First-principles data

Rh2S3 in R-3 / HSE06, on r2SCAN's cells / pressure coefficient of the HSE06 band gap -30.5 meV per GPa / HSE06 hydrostatic gap deformation potential ∂E_g/∂ln V 3.04 eV
α-rhodium(III) oxide / HSE06, on r2SCAN's cells / pressure coefficient of the HSE06 band gap 6.7 meV per GPa / HSE06 hydrostatic gap deformation potential ∂E_g/∂ln V -1.67 eV
Cs2ErInBr6 in No. 15 / HSE06, on r2SCAN+rVV10's cells (remark: 4f levels left out) / pressure coefficient of the HSE06 band gap -148.2 meV per GPa / HSE06 band gap volume deformation potential 2.38 eV
CaCuAs in No. 129 / HSE06, on r2SCAN's cells / pressure coefficient of the HSE06 band gap -29.6 meV per GPa / HSE06 hydrostatic gap deformation potential ∂E_g/∂ln V 2.10 eV